First-principles data

Task: estimate the r2SCAN+rVV10 result for HgK₄P₂ (R-3m, no. 166).
Answer: E_form -0.5 eV atom⁻¹